{"compound": "MgZn₃O₄", "space_group": "P3m1, no. 156", "method": "DFT-r2SCAN", "magnetic moment per atom [μB/atom]": 0.0}
{"compound": "BiAl₂Sn₃P₂S₁₂Br", "space_group": "P1, no. 1", "method": "r²SCAN+rVV10", "magnetic moment per atom [μB/atom]": 0.0}